Task: estimate the r2SCAN+rVV10 result for the reaction Si-N + H2S → Si-SH + H-N of one molecule with one Si-N bond in amorphous silicon nitride with 20 at.% incorporated H (SiN:H, simulated as Si44N62H26) (at one 1.77 Å bond picked as typical, with the attacked Si bonded to 1 H and 3 N, and the leaving N to 3 Si at angles of 106° and 126° to the bond, at the transition state) (remark: the glass is a bond-switching model; other bonds change too; the highest of 2 saddles; a higher saddle may lie on the way).
Answer: d(Si–N) between the attacked and leaving atoms 2.06 angstrom, distance of the molecule's sulfur atom from the attacked silicon atom 3.31 angstrom, S(molecule)–H(transferred) distance 1.89 angstrom and d(N_leaving–H_transferred) 1.12 angstrom